First-principles data

| Formula | Functional | Remark | Dielectric constant κ (static) |
|---|---|---|---|
| amorphous Se0.56Ge0.27Te0.17 | r²SCAN | a learned potential made the glass | 10.015 |
| amorphous Hf0.54Mg0.34Si0.12O1.66 | r²SCAN | a learned potential made the glass | 14.041 |